At the PBEsol level, KCaTa2O6 (Fm-3m) shows an energy of formation of -2.86 eV per atom.

At the PBEsol level, ScMn2Zn4 (I4/mmm) (remark: not the ground state) shows a transverse speed of sound in a polycrystal of 2.921 km/s and an elastic Debye temperature of 397.3 K.

At the HSEsol level, NiCrF5 (C2/c) shows a largest spin moment on one atom of 2.875 μB.

According to HSE06, HfSn2S5Se (Cm) (at 1 GPa) has a calculated band gap of 1.36 eV.

According to r²SCAN+D3(BJ), NbMoWReSe8 (Pmm2) (+0.75% (010) biaxial strain) has a lattice constant a of 3.387 Å, a lattice constant b of 12.64 Å, a lattice constant c of 5.827 Å, a density of 7.924 g/cm³, a mean distance to the nearest neighbour of 2.529 Å and a shortest distance from Se to its first shell of neighbours of 2.506 Å.

According to HISS, NbWMo4 (Cmmm) has a volume of 15.7 Å³ per atom.

According to MACE-MPA-0 (machine-learned potential), Y2Si2S7 (C2/m) has an energy of formation of -1.16 eV per atom.

At the GLLB-SC level, GaAlN2 (Cm) shows a hole mass (harmonic mean over directions) of 0.678 m_e.

At the mBEEF level, WRu2Pt (Amm2) shows a density of states within about 0.2 eV of the Fermi level of 0.650 states/eV per atom.

At the WC level, MgCd3Se2Te2 (P3m1) shows a volume of 30.8 Å³ per atom.

According to LDA, CuAl2S3I (Cm) (remark: doubtful) has a hole mass (harmonic mean over directions) of 1.052 m_e.

At the rSCAN level, RbMgAs (P4/nmm) (in the unit cell of RbMgSb) shows a mean electron mass of 0.14 electron masses.